WC predicts that monoclinic ordered CuInSe1.5S0.5 (space group C2) (+1.6% uniaxial strain along [010]) has an energy relative to the unstrained structure of 0.623 meV/atom and a uniaxial tensile stress (negative in compression) of 0.545 GPa.

MACE-MPA-0 (machine-learned potential) predicts that W2MoCrC4 (space group Pmm2) (-1.5% biaxial strain in the (001) plane, other dimensions held) has an energy relative to the unstrained structure of 13.45 meV/atom and a ⟨σ∥⟩ (tension positive) of -14.87 GPa.